Simulation summary

Cs₂TeI₃Cl₃ (Fmm2) was studied in PBEsol (remark: doubtful), where its hole conductivity effective mass (directional harmonic mean) equals 1.240 m_0.

NaAgCaSnS4 (I-4) was studied in r²SCAN (remark: doubtful), where its hole conductivity effective mass (directional harmonic mean) equals 1.272 m_0.

Within rSCAN, CaSrSTe (R3m) is found to have a hole conductivity effective mass (directional harmonic mean) of 0.442 m_0.

Rb₃AgI₂ (Immm) was studied in HLE17, where its hole conductivity effective mass (directional harmonic mean) equals 2.061 m_0.

Within r²SCAN, Al₂Si₂S₅O (Cm) is found to have a hole conductivity effective mass (directional harmonic mean) of 0.618 m_0, a highest Γ-point phonon frequency of the simulation cell of 744.9 cm^-1 and a mixing energy relative to AlSiO₃ and AlSiS₃ in the P3̄1m structure of 75.40 meV per atom.

Within r²SCAN, CaAlPO (P63mc) is found to have a hole conductivity effective mass (directional harmonic mean) of 0.426 m_0.

Within MGGAC, Be₃MgS₃Se (P3m1) is found to have a hole conductivity effective mass (directional harmonic mean) of 0.644 m_0.

Within BEEF-vdW, ordered ZnS₀.₆Te₀.₄ (Imm2) is found to have a hole conductivity effective mass (directional harmonic mean) of 0.407 m_0.

ordered LiIn₀.₅Al₀.₅Se₀.₅S₁.₅ (P1) was studied in r²SCAN (remark: doubtful), where its hole conductivity effective mass (directional harmonic mean) equals 0.775 m_0.

Within LDA, Al₃P₂As (I4̄m2) is found to have a hole conductivity effective mass (directional harmonic mean) of 0.307 m_0, a GH of 47.05 GPa, a modulus of elasticity (Hill average) of 118.9 GPa, an elastic stiffness c11 of 155.9 GPa and an elastic stiffness c12 of 33.39 GPa.

Within r2SCAN+D3(BJ), ZnAsSe₂S (P1̄) (remark: doubtful) is found to have a hole conductivity effective mass (directional harmonic mean) of 0.839 m_0.

Mg2Zn2STe3 (Pm) was studied in WC, where its hole conductivity effective mass (directional harmonic mean) equals 0.295 m_0.

Within r²SCAN, TaRuBi (F4̄3m) is found to have a hole conductivity effective mass (directional harmonic mean) of 0.639 m_0.

SrCaNCl (R3̄m) was studied in r²SCAN (remark: doubtful), where its hole conductivity effective mass (directional harmonic mean) equals 2.724 m_0.

Within r2SCAN+rVV10, CdSnGe₂O₆ (R3) is found to have a hole conductivity effective mass (directional harmonic mean) of 1.163 m_0.

ordered Mg₀.₄Hg₀.₂Zn₀.₄S (R3m) was studied in PBEsol, where its hole conductivity effective mass (directional harmonic mean) equals 0.473 m_0, its GH equals 20.93 GPa, its modulus of elasticity (Hill average) equals 56.67 GPa, its elastic stiffness c11 equals 93.44 GPa and its elastic stiffness c12 equals 51.01 GPa.

Within HSE06+D3(BJ), ordered In₀.₅Ga₀.₅At₃ (C2) is found to have a hole conductivity effective mass (directional harmonic mean) of 0.859 m_0, a GH of 9.33 GPa, a modulus of elasticity (Hill average) of 23.82 GPa, a highest Γ-point phonon frequency of the simulation cell of 166.1 cm^-1, a mixing energy relative to InAt₃ and GaAt₃ in the C2/m structure of 4.366 meV per atom and a νH of 0.277.

Within r2SCAN+D3(BJ)-ATM, LiNb₃O₈ (Cm) (remark: doubtful) is found to have a hole conductivity effective mass (directional harmonic mean) of 4.189 m_0.

Within PBEsol, FrRb₂TaO₄ (I4̄2m) (remark: doubtful) is found to have a hole conductivity effective mass (directional harmonic mean) of 5.844 m_0.

Within r²SCAN, Na2BaSnO4 (I-42m) is found to have a hole conductivity effective mass (directional harmonic mean) of 1.708 m_0 and a highest Γ-point phonon frequency of the simulation cell of 638.1 cm^-1.

Within HSE06, Ga₂Se₅ (I4/m) (remark: doubtful) is found to have a hole conductivity effective mass (directional harmonic mean) of 0.610 m_0.

CsKCu2Cd2S4 (Cmm2) was studied in BEEF-vdW (remark: doubtful), where its hole conductivity effective mass (directional harmonic mean) equals 1.444 m_0.

Within PBEsol, Au₃TaSeTe₃ (R3m) is found to have a hole conductivity effective mass (directional harmonic mean) of 0.273 m_0, a GH of 17.64 GPa, a modulus of elasticity (Hill average) of 44.73 GPa, an elastic stiffness c11 of 54.38 GPa and an elastic stiffness c12 of 20.96 GPa.

Within AM05, NaLi₂BiBr₆ (R3) is found to have a hole conductivity effective mass (directional harmonic mean) of 1.772 m_0.